Computed values

Q: What does ωB97X-D3(BJ) give for the product complex of the gas-phase reaction Hf(MeCp)2(CH3)2 + HOSiH2OSiH2OH → Hf(OSiH2OSiH2OH)(MeCp)(CH3)2 + MeCpH (singlet; second reactant: a molecular model of a pair of neighbouring silanols; surface modeled: silica; MeCpH: 1-methylcyclopentadiene)?
A: The entropy at 298 K and 1 bar relative to the separated reactants is -189.2 J/(mol K), the Hf-O distance (additional bond between the two reactants) is 2.45 Å, the Hf-O Mayer bond order (additional bond between the two reactants) is 0.27 and the total Hirshfeld charge on the first reactant's atoms is 0.19 e.

Q: What does ωB97X-D3(BJ) give for the RuOF4···SiCl3 pre-reaction complex for gas-phase abstraction leading to RuOF3 + SiCl3F (2S+1 = 2)?
A: The entropy at 298 K and 1 bar relative to the separated reactants is -136.4 J/(mol K), the total Hirshfeld charge on the first reactant's atoms is 0.01 e and the net spin population on the first reactant's atoms is 0.03.

Q: What does ωB97X-D3(BJ) give for the reactant complex of the gas-phase abstraction MoO2(acac)2 + H → MoO2(CH3C(O)CHC(CH2)O)(acac) + H2 (doublet; acac: acetylacetonate)?
A: The entropy at 298 K and 1 bar relative to the separated reactants is -61.4 J/(mol K), the total Hirshfeld charge on the first reactant's atoms is -0.02 e and the net spin population on the first reactant's atoms is 0.04.

Q: What does ωB97X-D3(BJ) give for the initial complex of HfCl4 with Zn(C2H5)2 on the gas-phase ligand-exchange pathway to Hf(C2H5)Cl3 + Zn(C2H5)Cl (multiplicity = 1)?
A: The entropy at 298 K and 1 bar relative to the separated reactants is -171.2 J/(mol K), the Cl-Zn distance (additional bond between the two reactants) is 2.78 Å, the Cl-Zn Mayer bond order (additional bond between the two reactants) is 0.15 and the total Hirshfeld charge on the first reactant's atoms is -0.12 e.

Q: What does ωB97X-D3(BJ) give for the initial complex of NbI5 with AlH3 on the gas-phase ligand-exchange pathway to NbHI4 + AlH2I (multiplicity = 1)?
A: The entropy at 298 K and 1 bar relative to the separated reactants is -129.8 J/(mol K) and the total Hirshfeld charge on the first reactant's atoms is 0.33 e.

Task: estimate the ωB97X-D3(BJ) result for the product complex (PC) for the abstraction TaBr5(g) + CH3(g) → TaBr4(g) + CH3Br(g) (2S+1 = 2).
Answer: entropy at 298 K and 1 bar relative to the separated reactants -123.9 J/(mol K), total Hirshfeld charge on the first reactant's atoms -0.12 e and net spin population on the first reactant's atoms 0.99

Q: What does ωB97X-D3(BJ) give for the product complex of the gas-phase protolysis Ta((CH3)3CN)(N(CH3)2)3 + HCl → Ta((CH3)3CN)(N(CH3)2)2Cl + HN(CH3)2 (multiplicity = 1)?
A: The entropy at 298 K and 1 bar relative to the separated reactants is -152.0 J/(mol K) and the total Hirshfeld charge on the first reactant's atoms is 0.15 e.

Q: What does ωB97X-D3(BJ) give for the product complex in the W(SiH3)Br4 + SiH3Br silylation channel of the gas-phase WBr5 + Si2H6 reaction (2S+1 = 2)?
A: The entropy at 298 K and 1 bar relative to the separated reactants is -160.7 J/(mol K), the W-H distance (additional bond between the two reactants) is 1.89 Å, the W-H Mayer bond order (additional bond between the two reactants) is 0.41, the Br-Si distance (additional bond between the two reactants) is 2.73 Å, the Br-Si Mayer bond order (additional bond between the two reactants) is 0.35 and the total Hirshfeld charge on the first reactant's atoms is -0.17 e.

Task: estimate the ωB97X-D3(BJ) result for the initial complex of Ir(CH2CHCH2)(CO)3 with BH3 on the gas-phase ligand-exchange pathway to IrH(CO)3 + BH2CH2CHCH2 (multiplicity = 1).
Answer: entropy at 298 K and 1 bar relative to the separated reactants -154.2 J/(mol K), Ir-B distance (additional bond between the two reactants) 2.52 Å, Ir-B Mayer bond order (additional bond between the two reactants) 0.20 and total Hirshfeld charge on the first reactant's atoms 0.40 e

Q: What does ωB97X-D3(BJ) give for the product complex of the gas-phase ligand exchange SiHCl3 + Al(N(CH3)2)3 → SiHCl2N(CH3)2 + Al(N(CH3)2)2Cl (multiplicity = 1)?
A: The entropy at 298 K and 1 bar relative to the separated reactants is -206.6 J/(mol K), the Si-N distance (additional bond between the two reactants) is 2.05 Å, the Si-N Mayer bond order (additional bond between the two reactants) is 0.60 and the total Hirshfeld charge on the first reactant's atoms is -0.29 e.

Task: estimate the ωB97X-D3(BJ) result for an intermediate of the gas-phase ligand exchange ScCl3 + Al(C2H5)3 → Sc(C2H5)Cl2 + Al(C2H5)2Cl (singlet, with both the old and the new bonds).
Answer: entropy at 298 K and 1 bar relative to the separated reactants -188.5 J/(mol K), Sc-C distance (additional bond between the two reactants) 2.57 Å, Sc-C Mayer bond order (additional bond between the two reactants) 0.19 and total Hirshfeld charge on the first reactant's atoms -0.14 e

Task: estimate the ωB97X-D3(BJ) result for the reactant complex of the gas-phase abstraction ZrF4 + H → ZrF3 + HF (doublet).
Answer: entropy at 298 K and 1 bar relative to the separated reactants -36.7 J/(mol K), total Hirshfeld charge on the first reactant's atoms 0.00 e and net spin population on the first reactant's atoms 0.01

Task: estimate the ωB97X-D3(BJ) result for the AlF3···SiHCl3 precursor complex on the gas-phase silylation pathway to Al(SiCl3)F2 + HF (multiplicity = 1).
Answer: entropy at 298 K and 1 bar relative to the separated reactants -140.7 J/(mol K), Al-Cl distance (additional bond between the two reactants) 2.41 Å, Al-Cl Mayer bond order (additional bond between the two reactants) 0.44 and total Hirshfeld charge on the first reactant's atoms -0.29 e

Task: estimate the ωB97X-D3(BJ) result for the product complex of the gas-phase reaction Si(CH3)2(N(CH3)2)2 + Si(CH3)(OSiH3)3 → Si(CH3)3(N(CH3)2) + Si(OSiH3)3(N(CH3)2) (singlet; second reactant: a molecular model of a methyl; surface modeled: a low-k organosilicate).
Answer: entropy at 298 K and 1 bar relative to the separated reactants -198.9 J/(mol K) and total Hirshfeld charge on the first reactant's atoms 0.10 e

Q: What does ωB97X-D3(BJ) (ωB97X-V for some structures) give for the product complex of the gas-phase oxygen transfer Ru(C6H6) + N2O → RuO(C6H6) + N2 (triplet state)?
A: The entropy at 298 K and 1 bar relative to the separated reactants is -119.8 J/(mol K).

Q: What does ωB97X-D3(BJ) give for an intermediate in the insertion reaction ScCl3 + SiF2 → Sc(SiClF2)Cl2 in the gas phase (S = 0, new bonds formed and old bonds not yet broken)?
A: The entropy at 298 K and 1 bar relative to the separated reactants is -154.6 J/(mol K), the Sc-F distance (shorter additional bond between the two reactants) is 2.15 Å, the Sc-F Mayer bond order (shorter additional bond between the two reactants) is 0.29, the Sc-F distance (longer additional bond between the two reactants) is 2.42 Å, the Sc-F Mayer bond order (longer additional bond between the two reactants) is 0.17 and the total Hirshfeld charge on the first reactant's atoms is -0.02 e.